Simulation summary

| compound | space group | system | theory | remark | harmonic mean of the directional hole effective masses [m0] |
|---|---|---|---|---|---|
| h-BN | P63/mmc | under an applied pressure of 4.5 GPa | LDA | doubtful | 0.822 |